DFT results

Crystal  Symmetry  Case  Method  Mean density of states in a window of roughly ±0.4 eV centred on EF [states/eV per atom]
Ba9SrCa2  #123  neutral Sr on the Ba site (site 2 of 4), 24 atoms per supercell  WC  1.085